Computed values

(21-31) twin boundary in hcp Ru with O solute, Γ = 1/0.93 atoms/nm²
functional: PBEsol
remark: the same calculation in r2SCAN missed its lab check
segregation energy at the most stable site, relative to an interstitial site in bulk Ru (negative = favorable segregation): -2.21 eV